Computed values

Compound	Symmetry	Case	Functional	Result
zinc-blende GaN	F-43m	temperature: 300, bands: hse06, carriers: holes, doping: 19	strained cells' stresses (r²SCAN)	P-wave modulus (AMSET input) 347 GPa
monoclinic GeN2S2O8F6	P21/c	-	rev-vdW-DF2	formation energy from the elements -1.34 eV/atom
orthorhombic Sr2Te5Cl2	Cmcm	-	r²SCAN+rVV10	volume per atom 30.8 Å³ per atom
cubic MgPtBi	F-43m	-	r²SCAN+rVV10, with independent particles	film extinction coefficient at 193 nm 1.90; thin-film refractive index (n) at λ = 193 nm 1.76; thickness for OD 3 at 193 nm 56 nm
rhombohedral CaMgSn2O6	R3	-	r²SCAN	magnetic moment per atom 0.00 μ_B/atom
monoclinic SrCaSb2S4F2	P21	-	r²SCAN+rVV10	ρ_calc 4.05 g/cc; energy relative to the most stable decomposition products 6 meV/atom; atomisation energy per atom 4.35 eV/atom
tetragonal CaCu2O4	I41/a	-	r²SCAN+U	calculated EP at the smallest direct gap 0.00 eV; calculated absorption onset relative to the band gap 0.35 eV; birefringence (λ = 589 nm) 1.369; RI at 589 nm 3.60
tetragonal CdAs2	I4122	temperature: 300	Boltzmann equation in PET-MAD, on a structure that the potential relaxed and DFT didn't	coherence (tunnelling) conductivity normalised to total κL at 300 K (BTE, MLIP force constants) 2.70 %; four-phonon scattering rate normalized to the total rate for heat-carrying phonons at 300 K (BTE with MLP force constants) 12.0 %; MFP below which phonons contribute 50% of κ_lat at 300 K (ML potential, BTE) 45.7 nm; aa component of the lattice thermal conductivity tensor at 300 K (phonon Boltzmann equation, ML interatomic potential) 2.53 W/(m·K); lattice thermal conductivity along the b axis at 300 K from the Boltzmann transport equation with a machine-learning potential 2.53 W/(m·K); lattice contribution to the c-axis thermal conductivity at 300 K from Boltzmann transport theory with a machine learning potential (MLP) 4.23 W/(m·K)